Within r2SCAN+U, with HSE06's ε∞, iron(III) tantalate (No. 109) is found to have a largest coupling of a longitudinal thickness vibration of 0.2 %, a largest longitudinal piezoelectric voltage coefficient of 4.5 mV m/N, a largest harvesting figure e31,f²/ε of 0.0 GPa and a largest coupling of a shear thickness vibration of 0.1 %.

Bi24V2O41 (P222) was studied in r²SCAN, where its largest coupling of a longitudinal thickness vibration equals 0.7 %, its largest longitudinal piezoelectric strain coefficient equals 11.6 pC/N, its largest longitudinal piezoelectric stress coefficient equals 0.51 C/m², its largest transverse coefficient e31,f of a clamped film equals 1.25 C/m², its largest longitudinal piezoelectric voltage coefficient equals 26.2 mV m/N and its largest harvesting figure e31,f²/ε equals 2.9 GPa.

wurtzite lithium fluoride was studied in r²SCAN, where its largest coupling of a longitudinal thickness vibration equals 25.0 %, its largest longitudinal piezoelectric strain coefficient equals 31.3 pC/N, its largest longitudinal piezoelectric stress coefficient equals 0.98 C/m², its largest transverse coefficient e31,f of a clamped film equals 1.04 C/m², its largest longitudinal piezoelectric voltage coefficient equals 377.6 mV m/N and its largest harvesting figure e31,f²/ε equals 19.8 GPa.

KNa2PO4 (No. 31) was studied in r²SCAN, where its largest coupling of a longitudinal thickness vibration equals 3.6 %, its largest longitudinal piezoelectric strain coefficient equals 19.5 pC/N, its largest longitudinal piezoelectric stress coefficient equals 0.38 C/m², its largest transverse coefficient e31,f of a clamped film equals 0.66 C/m², its largest longitudinal piezoelectric voltage coefficient equals 274.1 mV m/N and its largest harvesting figure e31,f²/ε equals 6.8 GPa.

beta-cristobalite silica (No. 122) was studied in r²SCAN, where its largest coupling of a longitudinal thickness vibration equals 0.7 %, its largest longitudinal piezoelectric strain coefficient equals 2.3 pC/N, its largest longitudinal piezoelectric stress coefficient equals 0.13 C/m², its largest transverse coefficient e31,f of a clamped film equals 0.21 C/m², its largest longitudinal piezoelectric voltage coefficient equals 69.0 mV m/N and its largest harvesting figure e31,f²/ε equals 1.2 GPa.

TaO(AsO4) (No. 85) was studied in a symmetry test for piezoelectricity, where its largest coupling of a longitudinal thickness vibration equals 0.0 %, its largest longitudinal piezoelectric strain coefficient equals 0.0 pC/N, its size of the longitudinal piezoelectric coefficient d along c equals 0.0 pC/N, its largest longitudinal piezoelectric stress coefficient equals 0.00 C/m², its largest transverse coefficient e31,f of a clamped film equals 0.00 C/m² and its largest longitudinal piezoelectric voltage coefficient equals 0.0 mV m/N.

RbKBa2Ti2Nb2O12 (No. 6) was studied in r²SCAN, where its largest coupling of a longitudinal thickness vibration equals 52.9 %, its largest longitudinal piezoelectric stress coefficient equals 6.40 C/m², its largest transverse coefficient e31,f of a clamped film equals 18.13 C/m², its largest longitudinal piezoelectric voltage coefficient equals 144.3 mV m/N, its largest harvesting figure e31,f²/ε equals 169.3 GPa and its hydrostatic piezoelectric coefficient equals 24.3 pC/N.

Mg3WN4 (No. 31) was studied in r²SCAN, where its largest coupling of a longitudinal thickness vibration equals 11.0 %, its largest longitudinal piezoelectric strain coefficient equals 14.4 pC/N, its largest longitudinal piezoelectric stress coefficient equals 1.33 C/m², its largest transverse coefficient e31,f of a clamped film equals 1.26 C/m², its largest longitudinal piezoelectric voltage coefficient equals 127.9 mV m/N and its largest harvesting figure e31,f²/ε equals 16.1 GPa.

Within r²SCAN, NaGeSi2As3 (No. 173) is found to have a largest coupling of a longitudinal thickness vibration of 6.2 %, a largest longitudinal piezoelectric strain coefficient of 13.5 pC/N, a largest longitudinal piezoelectric stress coefficient of 0.96 C/m², a largest transverse coefficient e31,f of a clamped film of 0.35 C/m², a largest longitudinal piezoelectric voltage coefficient of 71.3 mV m/N and a largest harvesting figure e31,f²/ε of 0.7 GPa.

Within a symmetry test for piezoelectricity, Al6O3N4 (No. 194) is found to have a largest coupling of a longitudinal thickness vibration of 0.0 %, a largest longitudinal piezoelectric strain coefficient of 0.0 pC/N, a size of the longitudinal piezoelectric coefficient d along c of 0.0 pC/N, a largest longitudinal piezoelectric stress coefficient of 0.00 C/m², a largest transverse coefficient e31,f of a clamped film of 0.00 C/m² and a largest longitudinal piezoelectric voltage coefficient of 0.0 mV m/N.

Within r²SCAN, aluminum orthoborate (No. 9) is found to have a largest coupling of a longitudinal thickness vibration of 5.0 %, a largest longitudinal piezoelectric strain coefficient of 7.2 pC/N, a largest longitudinal piezoelectric stress coefficient of 0.77 C/m², a largest transverse coefficient e31,f of a clamped film of 1.21 C/m², a largest longitudinal piezoelectric voltage coefficient of 113.7 mV m/N and a largest harvesting figure e31,f²/ε of 25.0 GPa.

Within r²SCAN, Ba2MoO5 (No. 99) is found to have a largest coupling of a longitudinal thickness vibration of 31.8 %, a largest longitudinal piezoelectric strain coefficient of 29.4 pC/N, a largest longitudinal piezoelectric stress coefficient of 3.01 C/m², a largest transverse coefficient e31,f of a clamped film of 0.67 C/m², a largest longitudinal piezoelectric voltage coefficient of 141.4 mV m/N and a hydrostatic piezoelectric coefficient of 32.0 pC/N.

Within r²SCAN, wurtzite boron nitride is found to have a largest coupling of a longitudinal thickness vibration of 2.1 %, a largest longitudinal piezoelectric strain coefficient of 1.2 pC/N, a largest longitudinal piezoelectric stress coefficient of 1.21 C/m², a largest transverse coefficient e31,f of a clamped film of 0.73 C/m², a largest longitudinal piezoelectric voltage coefficient of 18.1 mV m/N and a largest harvesting figure e31,f²/ε of 8.9 GPa.

Within r²SCAN, 10H-SiC (P3m1) is found to have a largest coupling of a longitudinal thickness vibration of 0.0 %, a largest longitudinal piezoelectric strain coefficient of 0.1 pC/N, a largest longitudinal piezoelectric stress coefficient of 0.07 C/m², a largest transverse coefficient e31,f of a clamped film of 0.03 C/m², a largest longitudinal piezoelectric voltage coefficient of 1.5 mV m/N and a largest harvesting figure e31,f²/ε of 0.0 GPa.

AcN (P63mc) was studied in r²SCAN, where its largest coupling of a longitudinal thickness vibration equals 14.7 %, its largest longitudinal piezoelectric strain coefficient equals 53.3 pC/N, its largest longitudinal piezoelectric stress coefficient equals 1.39 C/m², its largest transverse coefficient e31,f of a clamped film equals 1.44 C/m², its largest longitudinal piezoelectric voltage coefficient equals 236.8 mV m/N and its largest harvesting figure e31,f²/ε equals 12.3 GPa.

Within r²SCAN, Zn(OH)2·H2O (P31c) is found to have a largest coupling of a longitudinal thickness vibration of 11.7 %, a largest longitudinal piezoelectric strain coefficient of 10.3 pC/N, a largest longitudinal piezoelectric stress coefficient of 0.49 C/m², a largest transverse coefficient e31,f of a clamped film of 0.06 C/m², a largest longitudinal piezoelectric voltage coefficient of 260.2 mV m/N and a largest harvesting figure e31,f²/ε of 0.1 GPa.

ilmenite sodium niobate was studied in a symmetry test for piezoelectricity, where its largest coupling of a longitudinal thickness vibration equals 0.0 %, its largest longitudinal piezoelectric strain coefficient equals 0.0 pC/N, its size of the longitudinal piezoelectric coefficient d along c equals 0.0 pC/N, its largest longitudinal piezoelectric stress coefficient equals 0.00 C/m², its largest transverse coefficient e31,f of a clamped film equals 0.00 C/m² and its largest longitudinal piezoelectric voltage coefficient equals 0.0 mV m/N.

Within a symmetry test for piezoelectricity, LiCaMgFeO4 (No. 11) is found to have a largest coupling of a longitudinal thickness vibration of 0.0 %, a largest longitudinal piezoelectric strain coefficient of 0.0 pC/N, a size of the longitudinal piezoelectric coefficient d along c of 0.0 pC/N, a largest longitudinal piezoelectric stress coefficient of 0.00 C/m², a largest transverse coefficient e31,f of a clamped film of 0.00 C/m² and a largest longitudinal piezoelectric voltage coefficient of 0.0 mV m/N.

SrZnSiS4 (No. 144) was studied in r2SCAN+rVV10, where its largest coupling of a longitudinal thickness vibration equals 0.1 %, its largest longitudinal piezoelectric strain coefficient equals 1.4 pC/N, its largest longitudinal piezoelectric stress coefficient equals 0.08 C/m², its largest transverse coefficient e31,f of a clamped film equals 0.11 C/m², its largest longitudinal piezoelectric voltage coefficient equals 18.2 mV m/N and its largest harvesting figure e31,f²/ε equals 0.1 GPa.

Within r²SCAN, metaboric acid (No. 9) is found to have a largest coupling of a longitudinal thickness vibration of 33.9 %, a largest longitudinal piezoelectric strain coefficient of 13.7 pC/N, a largest longitudinal piezoelectric stress coefficient of 2.62 C/m², a largest transverse coefficient e31,f of a clamped film of 1.09 C/m², a largest longitudinal piezoelectric voltage coefficient of 145.7 mV m/N and a largest harvesting figure e31,f²/ε of 21.3 GPa.

Within r²SCAN, MgHfWO6 (No. 146) is found to have a largest coupling of a longitudinal thickness vibration of 11.4 %, a largest longitudinal piezoelectric strain coefficient of 14.8 pC/N, a largest longitudinal piezoelectric stress coefficient of 2.75 C/m², a largest transverse coefficient e31,f of a clamped film of 2.39 C/m², a largest longitudinal piezoelectric voltage coefficient of 52.5 mV m/N and a largest harvesting figure e31,f²/ε of 22.2 GPa.

Within r²SCAN, calcium titanate (No. 161) is found to have a largest coupling of a longitudinal thickness vibration of 30.9 %, a largest longitudinal piezoelectric strain coefficient of 40.3 pC/N, a largest longitudinal piezoelectric stress coefficient of 5.91 C/m², a largest transverse coefficient e31,f of a clamped film of 4.22 C/m², a largest longitudinal piezoelectric voltage coefficient of 59.7 mV m/N and a largest harvesting figure e31,f²/ε of 24.3 GPa.

NaMg2AlSe4 (No. 31) was studied in r²SCAN, where its largest coupling of a longitudinal thickness vibration equals 4.9 %, its largest longitudinal piezoelectric strain coefficient equals 13.4 pC/N, its largest longitudinal piezoelectric stress coefficient equals 0.44 C/m², its largest transverse coefficient e31,f of a clamped film equals 0.47 C/m², its largest longitudinal piezoelectric voltage coefficient equals 191.3 mV m/N and its largest harvesting figure e31,f²/ε equals 3.4 GPa.

Ba3TiO5 (No. 38) was studied in r²SCAN, where its largest coupling of a longitudinal thickness vibration equals 17.0 %, its largest longitudinal piezoelectric strain coefficient equals 49.6 pC/N, its largest longitudinal piezoelectric stress coefficient equals 4.39 C/m², its largest transverse coefficient e31,f of a clamped film equals 3.32 C/m², its largest longitudinal piezoelectric voltage coefficient equals 51.9 mV m/N and its largest harvesting figure e31,f²/ε equals 11.5 GPa.